Sc<sub>4</sub>NCl<sub>6</sub> (Pbam) / r²SCAN / cell volume per atom: 22.2 A^3/atom
CoGdSi<sub>3</sub> (I4mm) / r²SCAN / cell volume per atom: 15.6 A^3/atom
MnCo<sub>2</sub>Na<sub>3</sub>O<sub>6</sub> (C2/m) / r2SCAN+U / cell volume per atom: 9.8 A^3/atom
La<sub>2</sub>GeSb<sub>4</sub> (P-4m2) / r2SCAN+rVV10 / cell volume per atom: 30.1 A^3/atom
VTi<sub>2</sub>Ge<sub>6</sub> (C222) / r²SCAN / cell volume per atom: 15.3 A^3/atom
Sn<sub>5</sub>Al<sub>2</sub>Ba<sub>2</sub> (P4/mmm) / r²SCAN / cell volume per atom: 28.9 A^3/atom
U<sub>2</sub>PaTl<sub>3</sub>Te<sub>6</sub> (C2/m) / r2SCAN+rVV10 / cell volume per atom: 34.7 A^3/atom
CoK<sub>6</sub>F<sub>8</sub> (R-3m) / r2SCAN+U / cell volume per atom: 18.8 A^3/atom
Al<sub>2</sub>MnCa<sub>2</sub>Si<sub>4</sub>BO<sub>16</sub> (P-1) / r2SCAN+U / cell volume per atom: 11.0 A^3/atom
InAg<sub>5</sub>Sr (I-4m2) / r²SCAN / cell volume per atom: 21.0 A^3/atom
LiNaRb<sub>2</sub>S<sub>2</sub> (Ibam) / r2SCAN+rVV10 / cell volume per atom: 25.2 A^3/atom
C<sub>35</sub>H<sub>27</sub>N<sub>3</sub>O<sub>2</sub> (C2) / r2SCAN+rVV10 / cell volume per atom: 9.7 A^3/atom
Ga<sub>2</sub>Ta<sub>3</sub> (P4/mbm) / r²SCAN / cell volume per atom: 16.4 A^3/atom
HfZr5Co6 (Immm) / r²SCAN / cell volume per atom: 16.4 A^3/atom
ZrLa<sub>3</sub>Sb<sub>5</sub> (P6<sub>3</sub>/mcm) / r2SCAN+rVV10 / cell volume per atom: 28.5 A^3/atom
Fe<sub>5</sub>B<sub>6</sub> (Cmmm) / r²SCAN / cell volume per atom: 7.9 A^3/atom